MVS predicts that Au (-0.75% biaxial strain in the (111) plane) has a computed bandgap of 0.00 eV. In experiments on unstrained Au (Fm-3m), the band gap is 0 eV (a metal, no gap).